Simulation summary

| Crystal | Case | Theory | Remark | Solute contribution to the specific grain boundary resistance [fΩ m²] | Sharvin-corrected specific resistance [fΩ m²] | Mean electron reflection probability [%] | Landauer G/A [×10¹⁵ S/m²] |
|---|---|---|---|---|---|---|---|
| B segregated to the Σ3 (111)[1-10] symmetric tilt GB in body-centred cubic Mo | solute in interstitial positions, 1.45 per nm² of boundary area | PBEsol + Landauer transport | the same calculation in r2SCAN missed its lab check on pure metals' clean boundaries | -0.004 | 0.766 | 49.0 | 0.6395 |
| interstitial O atom at the asymmetric Σ75 interface joining (3 -4 0) and (2 -11 10) faces of fcc Cu grains, 52.2° misorientation | site 13 of 96, sorted from most to least stable with an ML potential, 1.04 solute atoms nm⁻² | LAK + Landauer transport | the same calculation in r2SCAN missed its lab check on pure metals' clean boundaries; may depend on the cell's size; may not be converged | 0.112 | 0.313 | 26.8 | 0.8541 |
| C guest atoms at the symmetric (10-12)[1-210] tilt boundary of hcp Ru | solute in interstitial positions, 5.84 per nm² of boundary area | PBEsol + Landauer transport | the same calculation in r2SCAN missed its lab check on pure metals' clean boundaries; may not be converged | 0.062 | 0.606 | 51.2 | 0.8454 |
| sulfur on the Ru sublattice at the Σ3 (112)[1-10] symmetric tilt grain boundary in RuAl with the CsCl structure | 4.59 at/nm² of solute | LAK + Landauer transport | the same calculation in r2SCAN missed its lab check on pure metals' clean boundaries; the solute changed the boundary's structure; may not be converged | 1.58 | 2.27 | 75.6 | 0.3327 |